Computed values

Formula, Case, Functional, Remark, Migration barrier [eV], Migration volume (positive if pressure raises the barrier) [Å³], Slope of the migration barrier with tensile biaxial strain in the (001) plane [meV/%], Slope of the migration barrier with tensile strain under uniaxial stress along [100] (minimum over orientations) [meV/%], Slope of the migration barrier with tensile strain under uniaxial stress along [100] (maximum over orientations) [meV/%]
θ-NTa, "V_Ta-mediated Si_Ta diffusion, path: the lowest for long-range travel within one plane", GGA-PBEsol, not checked against measurements, 3.62, 3.6, -163, -95, 17